Computed values

Formula & Space group & Functional & Reflection dip wavelength λ_dip [nm] & dip reflectivity R_dip [%] \\
\hline
Ca6Pd2Si & P-62m & r²SCAN & 520 & 42 \\
Sr9Bi3N2 & P-3m1 & r2SCAN+rVV10 & 700 & 13 \\
Zr3LaN4 & P6_3/mmc, hexagonal & r²SCAN & 450 & 10 \\
KTlAsSe3 & Pmmn & r2SCAN+rVV10 & 690 & 20 \\
AgBaGe & Imm2, orthorhombic & r²SCAN & 410 & 47 \\
Sc4PTe2Se & P2/m, monoclinic & r²SCAN & 470 & 26 \\
KAmSe2 & R-3m & r2SCAN+rVV10 & 410 & 14 \\
Ca2Sc4As3O2 & I4/mmm & r²SCAN & 600 & 18 \\
In2MgSr & P4/mmm, tetragonal & r²SCAN & 540 & 57 \\
MgIrSn & Pnma & r²SCAN & 450 & 35 \\
AgPdMg3 & Cmcm, orthorhombic & r²SCAN & 580 & 63 \\
GaIr4La & P6/mmm, hexagonal & r²SCAN & 520 & 50 \\
Co2Ca3Ge7 & Cmmm, orthorhombic & r²SCAN & 520 & 47 \\
Cu2ScLaSi2 & P-3m1, trigonal & r²SCAN & 400 & 38 \\
ZnNi3Si2 & P6/mmm, hexagonal & r²SCAN & 710 & 62 \\
AgPdBaGe2 & I-4m2, tetragonal & r²SCAN & 510 & 36 \\
Y2Au3Al6 & P-62m & r²SCAN & 630 & 45 \\
Sc3Cu4Ga2 & C2/m & r²SCAN & 460 & 39 \\
CdHg4F12 & I4/mmm, tetragonal & r²SCAN & 650 & 4 \\
Be13Nd & Fm-3c, cubic & r²SCAN & 410 & 42 \\
UPH & P-6m2, hexagonal & r²SCAN & 530 & 38 \\
NiNb4Si & P4/mcc, tetragonal & r²SCAN & 400 & 52 \\
La3Nb2P2N4 & I4/mmm & r²SCAN & 500 & 38 \\
Zn4AgRh & C2/m, monoclinic & r²SCAN & 460 & 50 \\
CsCl-type TcTi & - & r²SCAN & 700 & 42 \\
FeCr & Cmme, orthorhombic & r²SCAN & 470 & 59 \\
CrV & Imma, orthorhombic & r²SCAN & 740 & 46 \\
TiZrAs2 & P6_3mc, hexagonal & r²SCAN & 470 & 41 \\
La4IrTeS2 & P2/m & r2SCAN+rVV10 & 650 & 22 \\
GaBaGe & P6_3/mmc, hexagonal & r²SCAN & 480 & 37 \\
Rh2InTe3 & P-3m1, trigonal & r²SCAN & 580 & 50 \\
Mg3Cd & P63/mmc & r²SCAN & 700 & 82 \\